Simulation summary

Ge substituting for In, with H added, near the a-HfO2/a-In3GaZn2O8 interface, 3.3 Å into the amorphous In3GaZn2O8 from interface 1 | DFT-HSE06 (remark: one site in one model; shallow levels aren't counted; its depth differs with its charge) | equilibrium charge state over the entire bandgap of amorphous In3GaZn2O8: 2 e
an O vacancy near the interface of amorphous Al2O3 on amorphous In3GaZn2O8, 4.2 Å into the amorphous Al2O3 from interface 1, at a site bonded to 3 Al | DFT-r2SCAN (remark: one site in one model; shallow levels aren't counted; a lower structure may be missing) | equilibrium charge state over the entire bandgap of amorphous In3GaZn2O8: 2 e